{"formula": "H3PO4 attack on SiH(OH)2–OSiH3 (molecular model of hydridosilsesquioxane) in water with cleavage of the Si–O bond", "case": "with 3 extra explicit water molecules and 1 M etchant, via an associative route", "xc": "ωB97M-V/C-PCM//B3LYP-D4", "remark": "this method missed its lab check", "ΔG of the product complex vs. separated reactants (25 °C) [kJ/mol]": 28.2}
{"formula": "aqueous NbO(OH)2-ONbO(OH)2 + HCl reaction (Nb–O cleavage, Nb2O5 cluster model)", "case": "explicit solvation by 3 extra waters, 1 molar etchant in preassociated form, bond from metal to entering group formed first", "xc": "LC-ωPBE-D3(BJ)/SMD//B3LYP-D4", "remark": "this method missed its lab check; includes the metal's uptake of water; the metal may hold too few waters; forms with a further bridge, which can be much lower, were left out", "ΔG of the product complex vs. separated reactants (25 °C) [kJ/mol]": -9.2}